{"formula": "substitutional Mg on Si sites at the (011) twin boundary in C54 TiSi2", "case": "0.88 solute atoms per square nanometre, a-axis shortest, c-axis longest", "xc": "r²SCAN", "remark": "the solute's site lies off the boundary plane", "minimum Mg–Si separation [Å]": 2.60, "minimum Mg–Ti separation [Å]": 2.69, "Q_Bader of solute Mg [e]": 1.53, "normal expansion relative to the clean grain boundary [Å]": 0.04}